With r2SCAN on HSE06 geometries, we obtain for the Os_Al defect in α-alumina (charge -2, spin 1/2, about C1 symmetry, nucleus: O with 4 Al at 1.84 to 2.05 Å, 4.78 Å from the atom with the most spin) (remark: this charge is never the stable one; in a test radical the isotropic part was over 25% off the all-electron value) an isotropic ¹⁷O hyperfine constant A_iso of -13.6 MHz and an anisotropic part b of the ¹⁷O hyperfine interaction (A∥ = a_iso + 2b) of -1.26 MHz.

With DD-PBE0 on HSE06 geometries, we obtain for the Ta_Zr–C_O center in m-zirconia (charge 0, spin 1/2, on the O site with 4 Zr at a mean 2.21 Å, about C1 symmetry, nucleus: O with 3 Zr at 2.15 to 2.30 Å and 1 Ta at 2.28 Å, 2.63 Å from the atom with the most spin) (remark: this charge is never the stable one) an isotropic ¹⁷O hyperfine constant A_iso of -15.2 MHz, an anisotropic part b of the ¹⁷O hyperfine interaction (A∥ = a_iso + 2b) of -4.74 MHz, an electric quadrupole interaction constant eQV_zz/h of O-17 of -1.60 MHz and a net unpaired spin inside the atomic Voronoi polyhedron of 0.030 electrons.